Computed values

InAlP2 [P-4m2], F on P's site | r²SCAN with HSE06 band edges (remark: a charge may not be stable) | q_min (lowest stable charge state): -2 e
second intermediate in the aqueous cleavage of the Si-N bond of Si(NHSiH3)(NH2)2-NHSiH3 (a cluster model of silicon nitride) by two HF, 3 further explicit waters, etchant at 1 mol/L, its parts already together, associative path; at this point: adduct | B3LYP-D4/C-PCM | d(Si–N) for the bond to the leaving group: 1.722 Å | Si–F bond distance (new bond): 1.725 Å | angle between the newly formed bond and the leaving-group bond: 90 degrees
adsorbate-free Mo(110), gain peak (mostly the C-O stretch of CO bonded to W; the lower in wavenumber of 2 such) in the infrared difference spectrum (after less before, reacting groups only, field normal to the surface, 20 cm-1 line width) of the step W(CO)6 → W(CO)5* + CO*, 1.1 nm² surface cell | r²SCAN+rVV10 (remark: not checked against measurements; the product may have lower forms) | IR intensity gained per cell (single-line equivalent at equal height): 15 km/mol
P21/c monoclinic phase of HfO2 with Sr dopants on 6.25% of cation sites and Nb co-dopants on 12.5%, zero stress, one Hf26Nb4Sr2O64 special quasirandom structure (SQS) | r²SCAN+rVV10 | effective coordination number of Nb: 6.2 | mean Nb bond length: 2.030 Å | effective coordination number of Hf: 6.7 | mean Hf bond length: 2.127 Å | effective coordination number of Sr: 6.8 | mean Sr bond length: 2.373 Å
O1 Zn1, hydrogen in an interstitial position complexed with a tin atom occupying a zinc lattice site, spin magnetic moments of 0 and 1 μB in charge states +3 and +2, respectively, metastable in charge state +3 | HSE06 (remark: one charge is never the lowest (negative U); the pair isn't bound at some charges; one vibration describes it poorly; from an extrapolated curve; such barriers missed their lab check, and real ones can be far lower) | classical electron trapping barrier from configuration-coordinate potential energy curves, defect charge +3 before capture: 0.01 eV
hexafluoroacetylacetone (enol) adsorbed on bare monoclinic HfO2(001), adsorbed without dissociation, 0.95/nm² | r²SCAN+rVV10 (remark: the surface is metastable, as it has a lower form; at best metastable, as a reacted form is lower in r2SCAN+rVV10; a bond of the surface opens) | d_min(F_ads-Hf_surf): 2.37 Å | d_min(O_ads-Hf_surf): 2.16 Å | d_min(C_ads-O_surf): 1.35 Å | shortest H-bond donated by the adsorbate (O–H···O, H···acceptor distance): 1.54 Å | largest Δd(C-O) on adsorption: 0.165 Å | largest Δd(C-C) on adsorption: 0.133 Å
anatase (TiO2), nitrogen atom occupying an oxygen lattice site complexed with an aluminum atom occupying a titanium lattice site, charge +4, C1 symmetry, local vibrational mode: the 2nd highest of 4, an asymmetric O-N-O stretch | RPBE at r²SCAN's lattice (remark: its lab check passed, but had no case like this; the structure may be metastable in r2SCAN) | harmonic frequency ω: 1215 cm-1
[Sb(H2PO4)(OH)5]⁻ anion in water, octahedral, singlet, ligand bound by 1 phosphoryl O, protonated at phosphoryl O ×2; ligand, in any protonation state: phosphate | ωB97M-V/SMD//B3LYP-D4 with no outer waters | partial charge on Sb from IAO population analysis: 2.40 e | partial charge of the coordinated H2PO4 group in the intrinsic atomic orbital basis: -0.86 e | mean partial charge per coordinated hydroxide in the intrinsic atomic orbital basis: -0.51 e | intrinsic atomic orbital (IAO) charge of the most positive hydrogen: 0.406 e
(10-10) face of AlN with all outermost Al singly NH2-terminated and all outermost N singly H-terminated, reaction NH2* + H2O2 → OOH* + NH3 (surface group's replacement), cell area 0.93 nm² | r²SCAN+rVV10 (remark: not checked against measurements; other bonds change too) | activation energy from the adsorbed state: 0.76 eV | energy of the transition state with respect to the infinitely separated reactants: -0.10 eV | E_b,rev from an intermediate state: 0.21 eV
rutile SnO2, palladium atom occupying a tin lattice site, charge +1, spin 1/2, about C2v symmetry, nucleus: Sn with 6 O at 2.05 to 2.10 Å, 5.49 Å from the atom with the most spin, mean of 2 alike | r²SCAN on HSE06 geometries | spin density integrated over the atom's Voronoi cell: -0.002 electrons
ZrSSe/ZrS2 heterobilayer (ZrSSe on top, ordered S-Zr-Se from the bottom) at the midpoint between the AbC AcB and AbC BaC stackings, site order bottom to top, uppercase = anion, coherently strained layers | LDA (remark: not checked against measurements) | stacking energy with respect to AbC AcB: 9.18 meV per unit cell | vertical separation between the closest atomic planes of neighboring layers: 2.934 Å | out-of-plane potential difference (top minus bottom, in vacuum): -38.4 mV
CaF2 [Fm-3m], Nb on Ca's site | r2SCAN (remark: the spin is unsure) | N_unpaired (q = +3): 0.0 | N_unpaired (q = +2): 1 | N_unpaired (q = +1): 2 | N_unpaired (q = 0): 1 | N_unpaired (q = -1): 0.0 | local magnetic moment on the Nb atom in charge state +2, within its PAW sphere: 0.82 μB